Calculated properties

compound  system  functional  d_avg(Hf–OH₂) [angstrom]  mean number of hydrogen bonds accepted from the solute by outer-shell water molecules  avg. no. of H-bonds accepted from outer H₂O
aqueous species [Hf(H2O)8]^4+  square antiprismatic, singlet  B3LYP-D4/C-PCM with 12 explicit outer waters  2.223  13.3  0.0